orthorhombic SrPbSn₂O₆ (strontium lead tin oxide) in Imm2, #44 by MACE-MPA-0 (machine-learned potential) => lowest optical phonon frequency at Γ (imaginary shown as negative) 48.11 1/cm
trigonal GaAl₅SbAs₅ in P3m1, #156 by DFT-PBEsol => lowest optical phonon frequency at Γ (imaginary shown as negative) 36.91 1/cm